Computed values

La3BiO4Se3 (space group No. 38), positive charge carriers (holes) | HSE06 + SOC | Seebeck coefficient α for a doping density of 1e+18/cm³ at 900 K 756 uV/K | Seebeck coefficient α for a doping density of 1e+19/cm³ at 900 K 558 uV/K | Seebeck coefficient α for a doping density of 1e+20/cm³ at 900 K 359 uV/K | Seebeck coefficient α for a doping density of 1e+21/cm³ at 900 K 156 uV/K
FeAl2TeO8 (space group Cmmm) | r2SCAN+U | phonon cut-off frequency ν_max 857 cm-1 | average phonon frequency ⟨ω⟩ 466 cm-1 | Debye temperature θD from the average phonon frequency 895 K | max. phononic bandgap width 0 cm-1 | E_ZPE 86.8 meV atom⁻¹ | gravimetric heat capacity at constant volume (298 K) 0.542 J/(g K)
CaAl6(SO4)4(OH)12 (space group No. 166) | r2SCAN+rVV10 | phonon cut-off frequency ν_max 3668 cm-1 | maximum ωLO(Γ) 3668 cm-1 | average phonon frequency ⟨ω⟩ 800 cm-1 | Debye temperature θD from the average phonon frequency 1535 K | max. phononic bandgap width 2252 cm-1 | E_ZPE 148.8 meV atom⁻¹
CaNb2O(P4O13)(P2O7) (space group No. 12) | r2SCAN | wavenumber of the most intense infrared band 904 cm-1 | highest infrared intensity among the vibrational modes 5017 km/mol | total IR intensity 36174 km/mol | ωLO,max 1330 cm-1